Calculated properties

Mn diffusion along the Σ7 (21-30)[0001] symmetric tilt grain boundary in hcp Ru by PBEsol (remark: the same calculation in r2SCAN missed its lab check) => diffusion barrier of the Mn_RuV_Ru pair along [0001] 1.55 eV, diffusion barrier of the Mn_RuV_Ru pair along [4-510] 2.52 eV, Mn interstitial(cy) migration barrier along [0001] 1.67 eV